With r2SCAN+rVV10, we obtain for Tl5SbS4Cl2 (Amm2, no. 38) a 3p orbital population per S atom (occupied states) of 4.6, a centroid of the occupied S 3p PDOS (E_VBM = 0) of -2.18 eV, a 3p orbital population per Cl atom (occupied states) of 5.4 and a centroid of the occupied Cl 3p PDOS (E_VBM = 0) of -2.36 eV.